According to r2SCAN0, F<sub>48</sub>Pd<sub>8</sub>Pt<sub>7</sub>W (R-3) has a density of 6.51 g/cm³ and an energy above competing phases of 36 meV/atom.

According to r2SCAN, AlO<sub>3</sub>Tm (Pnma) has a density of 8.18 g/cm³ and an energy above competing phases of 0 meV/atom.

According to r2SCAN+rVV10, C<sub>2</sub>Cl<sub>5</sub>Y<sub>4</sub> (C2/m) has a density of 3.88 g/cm³, an energy above competing phases of 63 meV/atom, a cohesive energy of 5.50 eV/atom and a states at Fermi level of 0.16 per eV per atom.

At the r2SCAN level, BN<sub>40</sub>Zr<sub>32</sub> (Cm) (without spin polarization) shows a density of 6.08 g/cm³, a cohesive energy of 6.99 eV/atom and a states at Fermi level of 0.253 per eV per atom.

At the r2SCAN level, Ag<sub>5</sub>Sr (P6/mmm) shows a density of 8.02 g/cm³, an energy above competing phases of -25 meV/atom, a cohesive energy of 2.87 eV/atom and a states at Fermi level of 0.38 per eV per atom. Experimentally, Ag5Sr (P6/mmm) has a density of 8.16 g/cm³ (hexagonal).

According to r2SCAN, BiSb<sub>2</sub>Te<sub>3</sub> (P-3m1) has a density of 6.72 g/cm³, a cohesive energy of 2.47 eV/atom and a states at Fermi level of 0.022 per eV per atom.

According to r2SCAN+rVV10, Th3GeTe2 (Fddd) has a density of 9.34 g/cm³, an energy above competing phases of 21 meV/atom, a cohesive energy of 5.88 eV/atom and a states at Fermi level of 0.62 per eV per atom.

According to r2SCAN, Cu<sub>3</sub>Ni<sub>4</sub> (R-3m) has a density of 9.27 g/cm³, an energy above competing phases of 16 meV/atom, a cohesive energy of 4.31 eV/atom and a states at Fermi level of 0.77 per eV per atom.

According to r2SCAN+rVV10, AsSc<sub>2</sub>Te (R-3m) has a density of 5.35 g/cm³, an energy above competing phases of 39 meV/atom, a cohesive energy of 5.01 eV/atom and a states at Fermi level of 0.46 per eV per atom.

According to r2SCAN-L, one-dimensional long-period superstructure Cu<sub>3</sub>Pd (P4/mmm) has a density of 9.75 g/cm³ and a states at Fermi level of 0.27 per eV per atom.

According to r2SCAN, GdNiGa4 (Cmcm) has a density of 8.06 g/cm³, an energy above competing phases of 11 meV/atom, a cohesive energy of 3.89 eV/atom and a states at Fermi level of 0.31 per eV per atom.

According to r2SCAN, C<sub>24</sub>FMo<sub>24</sub>V<sub>24</sub> (P31m) (without spin polarization) has a density of 7.54 g/cm³, a cohesive energy of 6.24 eV/atom and a states at Fermi level of 0.492 per eV per atom.

According to r2SCAN+rVV10, Ga4Sb2S9 (P21/m) has a density of 4.15 g/cm³, an energy above competing phases of 58 meV/atom and a cohesive energy of 3.62 eV/atom.

According to r2SCAN, SrIr2Ge2 (I4/mmm) has a density of 10.77 g/cm³, an energy above competing phases of -96 meV/atom, a cohesive energy of 5.48 eV/atom and a states at Fermi level of 0.23 per eV per atom.

According to r2SCAN, Ta3Ga (Cmcm) has a density of 14.60 g/cm³, an energy above competing phases of 128 meV/atom, a cohesive energy of 6.78 eV/atom and a states at Fermi level of 0.58 per eV per atom.

At the r2SCAN+rVV10 level, zinc-blende AlP (F-43m) (no spin) shows a density of 2.35 g/cm³ and a cohesive energy of 4.37 eV/atom. As measured, AlP (cubic, F-43m) has a density of 2.4 g/cm³ (300 K). As measured, AlP (sphalerite, F-43m) has a cohesive energy of 186.85 kcal/mol (heat of atomization from formation and evaporation heats).